DFT results

alpha-Al2O3 in R-3c, Zn on Al's site next to interstitial Cu, charge +1, spin 1/2, about C1 symmetry, nucleus: Cu with 6 O at 1.95 to 2.09 Å, 1 Zn at 2.18 Å and 1 Al at 2.28 Å, part of the defect and with the most spin; DD-PBE0 on HSE06 geometries (remark: transition-metal guests' couplings missed their lab check; the orbital term is left out, and may be large); axial hyperfine parameter b of copper-63 (A∥ = a_iso + 2b): -291 MHz
m-HfO2, interstitial Cu neighboring Hf-site Y (Cu_i–Y_Hf), charge +1, spin 1/2, about C1 symmetry, nucleus: Cu with 4 O at 1.90 to 1.92 Å and 2 Hf at 2.55 Å, part of the defect and with the most spin; DD-PBE0 on HSE06 geometries (remark: transition-metal guests' couplings missed their lab check; the orbital term is left out, and may be large); axial hyperfine parameter b of copper-63 (A∥ = a_iso + 2b): -250 MHz
quartz (SiO2) in P3221, trigonal, interstitial Cu neighboring Si-site Hf (Cu_i–Hf_Si), charge 0, spin 1/2, about C1 symmetry, nucleus: Cu with 2 O at 2.14 to 2.17 Å and 1 Hf at 2.61 Å, part of the defect and with the most spin; PBEsol on HSE06 geometries (remark: transition-metal guests' couplings missed their lab check; this charge is never the stable one; the orbital term is left out, and may be large); axial hyperfine parameter b of copper-63 (A∥ = a_iso + 2b): 20.6 MHz